We ran r²SCAN+rVV10 on AlMeCl2 adsorbed on Ir(111), with a quarter layer of O in fcc hollows (2×2) (coverage 0.98 per nm², intact) (remark: at best metastable, as a reacted form is lower in r2SCAN+rVV10) and found that its minimum Cl-Ir distance between adsorbate Cl and surface Ir is 2.43 Å, its minimum Al-O distance between adsorbate Al and surface O is 1.81 Å, its largest change in Al–Cl bond distance upon adsorption is 0.215 Å, its largest change in Al–C bond distance upon adsorption is 0.005 Å and its largest change in C–H bond distance upon adsorption is 0.004 Å.